Formula, Space group, Case, Method, Formation energy per atom [eV per atom], measured
ThFeP2, P4/nmm, -, DFT-r2SCAN, -0.97, -
Cu2ZnTiS4, #111, -, r2SCAN+rVV10, -0.81, -
AgMgF3, #167, -, DFT-r2SCAN, -2.77, -
trigonal Ti2C, #166, -, r2SCAN+rVV10, -0.75, -
Zr2V2O9, #64, -, DFT-r2SCAN, -3.08, -
BaPt3Ge, #99, -, DFT-r2SCAN, -0.77, -
NaPO3, #4, -, r2SCAN+rVV10, -2.39, NaPO3 (phase not stated): formation enthalpy = -288.6 kcal/mol (298 K)
Zr2Ag3, #139, spin-restricted, DFT-r2SCAN, 0.00, -
RbGaSi2Te6, P1, -, r2SCAN+rVV10, -0.42, -
TaVRe2, #225, -, DFT-r2SCAN, -0.41, -
Ga7As5Se2I2, #44, -, r2SCAN+rVV10, -0.52, -
Li2TeCl6, #162, -, r2SCAN+rVV10, -1.34, -
PtGaGe, P4/nmm, -, DFT-r2SCAN, -0.47, -
YIn2AsSe3, P3m1, -, HSE06+D3, -1.06, -
Na2Al2Sb2O7, #164, -, DFT-HSE06, -2.12, -
Th2SiP, #166, -, DFT-PBEsol, -1.07, -
LaRu2SiP, I4mm, -, optB86b-vdW, -0.98, -
MgGa2Ge2O8, #14, -, DFT-r2SCAN, -2.08, -
rock-salt ScBi, #225, -, DFT-r2SCAN, -0.84, -
ZrSeS2, #11, -, HSE06+D3, -1.40, -
(NF3)(BrF5), #11, -, r2SCAN+D4, -0.82, -
Ti4CdInC2, #187, -, DFT-PBEsol, -0.67, -
SrPb2N2, P-3m1, -, DFT-r2SCAN, -0.25, -
Li7Sr3Si2, #164, -, DFT-r2SCAN, -0.16, -